Calculations on the (100) surface of Co2WSi2 [I4/mmm] (7.0 Å film) with r²SCAN+rVV10 yield a surface energy per unit area of 2.76 J/m². Calculations on Mg2Cd4Se2S3Te [Cm] with PET-OMAD-S (machine-learned potential) yield a formation energy from the elements of -0.76 eV/atom. With r2SCAN, we obtain for the (100) surface of SrRhNiSb2 [P4/nmm] (6.7 Å film) a mean NN distance of 2.693 Å, a film thickness t from the outermost nuclear positions of 4.880 Å and a shortest interatomic distance of 2.472 Å. Calculations on NiAs-type ZrTe [P63/mmc] with PBEsol yield a bulk elastic modulus of 105 GPa. With rev-vdW-DF2, we obtain for Ge substituting for Si (site 7 of 8) in RuCoNi6Si8 [Pm] (1 in 16) (remark: doubtful: it includes the strain energy of another functional's geometry) an energy of substitution of 0.59 eV. Calculations on Ca2ScOsO6 [P21/c] with r2SCAN (remark: not the ground state) yield a net spin moment of 0.30 Bohr magnetons per atom. Calculations on SrLaAg2Ge2 [P-3m1] with r2SCAN yield a V/N of 25.0 A^3/atom. With PBEsol, we obtain for V_Y[0] in YAuBi2 [P4/mmm] (32-atom simulation cell) a density of states within about 0.4 eV of the Fermi energy of 0.492 states/eV per atom. Calculations on Ag_Cu (site 1 of 2) in Au5Cu3 [P4/mmm] (16.7% Ag-doped) with GAM yield a density of states within about 0.4 eV of the Fermi energy of 0.278 states/eV per atom. With HISS, we obtain for the (110) surface of Sc2Ag3Ga2 [Cmmm] (d_slab = 12.0 Å) a density of states within about 0.2 eV of the Fermi energy of 0.407 states/eV per atom. With HSE06, we obtain for As_P (site 3 of 5) in Mo8P5 [Pm] (1/10 substitution) a density of states within about 0.4 eV of the Fermi energy of 0.430 states/eV per atom. Calculations on the (100) surface of HfRuSi [Pnma] (d_slab = 9.5 Å) with r²SCAN+D3(BJ)-ATM yield a density of states within about 0.2 eV of the Fermi energy of 0.643 states/eV per atom. With PBEsol+DMFT, we obtain for Ru_Ir[0] in La2RuIrP2O2 [P-4m2] (32-atom simulation cell) a largest paramagnetic-state d-shell local moment at long times of 0.075 Bohr magnetons and a largest equal-time local magnetic moment of any d shell of 1.443 Bohr magnetons. With r2SCAN, we obtain for LaVN2 [P3121] a density of states within about 0.4 eV of the Fermi energy of 0.574 states/eV per atom. Calculations on Sn_As (site 2 of 3) in Ca2TiNi3As4 [C222] (1/12 substitution) with PBEsol yield a density of states within about 0.4 eV of the Fermi energy of 0.492 states/eV per atom. Calculations on the (110) surface of FeB-type TiB (d_slab = 8.1 Å) with r²SCAN+rVV10 yield a density of states within about 0.2 eV of the Fermi energy of 0.539 states/eV per atom.